DFT results

## tetragonal SnRhIrLaP (space group P4/nmm), neutral La-site vacancy, 30-atom cell
DFT-PBEsol results
density of states within about 0.4 eV of the Fermi level: 0.499 states/eV per atom

## monoclinic NbHf₃N₄ (space group C2/c)
optB88-vdW results
density of states within about 0.4 eV of the Fermi level: 0.305 states/eV per atom